compound; system; method; result
gaseous CF3CH2; name: 2,2,2-trifluoroethyl radical; ωB97X-D3(BJ); "total Hirshfeld charge of the CH₂ moiety 0.07 e; Hirshfeld charge on the C atom not bonded to H 0.20 e; Hirshfeld net atomic charge on each fluorine -0.09 e; Hirshfeld spin population on the CH₂ group 0.86; Hirshfeld spin density on the carbon bearing no hydrogen atoms 0.07; Hirshfeld spin population per F atom 0.01"
gaseous CH3CF=CH2⁺; doublet, cation of: 2-fluoropropene; ωB97X-D3(BJ); "total Hirshfeld charge of the CH₂ moiety 0.40 e; Hirshfeld charge on the C atom not bonded to H 0.24 e; stockholder (Hirshfeld) charge on F 0.07 e; total Hirshfeld charge of the CH₃ moiety 0.29 e; Hirshfeld spin population on the CH₂ group 0.60; Hirshfeld spin density on the carbon bearing no hydrogen atoms 0.24"
gaseous CH2OMe; name: methoxymethyl radical; ωB97X-D3(BJ); "total Hirshfeld charge of the CH₂ moiety 0.02 e; stockholder (Hirshfeld) charge on O -0.15 e; total Hirshfeld charge of the CH₃ moiety 0.13 e; Hirshfeld spin population on the CH₂ group 0.78; Hirshfeld spin density on O 0.19; Hirshfeld spin population on the CH₃ group 0.03"
gaseous CH2OH; name: hydroxymethyl radical; ωB97X-D3(BJ); "total Hirshfeld charge of the CH₂ moiety 0.01 e; total Hirshfeld charge of the OH moiety -0.01 e; Hirshfeld spin population on the CH₂ group 0.80; Hirshfeld spin population on the OH group 0.20"
gaseous CH3CF=CH2; name: 2-fluoropropene; ωB97X-D3(BJ); "total Hirshfeld charge of the CH₂ moiety -0.03 e; Hirshfeld charge on the C atom not bonded to H 0.04 e; stockholder (Hirshfeld) charge on F -0.08 e; total Hirshfeld charge of the CH₃ moiety 0.07 e"
gaseous CH2SH⁺; singlet, cation of: sulfanylmethyl radical; ωB97X-D3(BJ); "total Hirshfeld charge of the CH₂ moiety 0.42 e; total Hirshfeld charge of the SH moiety 0.58 e"